First-principles data

Formula, Space group, Case, Method, Remark, Result
unpassivated Si(100) reconstructed into asymmetric dimers with p(2×2) periodicity, -, "band of the Hf-N stretch of N bonded to two C and Hf (mixed with the rock of CH3 bonded to C; 2 modes per cell) at the reacting site after the step Hf(NEtMe)4 → Hf(NEtMe)3* + NEtMe*, 1.2 nm² cell", rev-vdW-DF2, the product may have lower forms, avg. bond length (stretching bonds) 2.012 Å
"MoF5 + SiF2 → Mo(SiF3)F4 (insertion, gas phase)", -, -, PBE0-D3(BJ)//ωB97X-D3(BJ), the same calculation in ωB97M-V missed its lab check on transition metals' reaction enthalpies, ΔH_r(T = 298 K) -198.1 kJ mol⁻¹
Ni2AuSn4, R-3m, -, r2SCAN + Boltzmann transport, this method missed its lab check, "ρ_ph along the a axis at 373 K 10.1 μΩ cm; electrical resistivity due to phonon scattering at 373 K, current along c 24.6 μΩ cm; phonon-limited electrical resistivity at 373 K, averaged over directions 12.5 μΩ cm"
Ru(0001)/a-SiO2/Ru(0001) MIM structure with 1.1 added oxygen atoms per nm², -, O atom (bonded to 1 Nb at 1.98 Å and 3 Ru at 2.14 to 2.20 Å; bonded to the added Nb; 1.5 Å outside the electrode's outer plane) at Nb on Si's site (2.5 Å into the amorphous SiO2 from the electrode's outer plane) in a stack, PBEsol ΔSCF on r2SCAN geometries, atoms' shifts narrowly missed their lab check; one small model of the interface; the shift's zero is unsure by a few tenths of an eV, "O 1s core-level shift relative to the mean binding energy 3 to 5.5 Å from the metal in defect-free amorphous SiO2 -1.50 eV; initial-state O 1s binding-energy shift with respect to the mean peak position 3–5.5 Å from the metal in amorphous SiO2 without the defect 1.12 eV; O 1s core-level shift due to final-state effects, taking as reference the mean line 3 to 5.5 Å from the metal in the defect-free amorphous SiO2 layer -2.62 eV"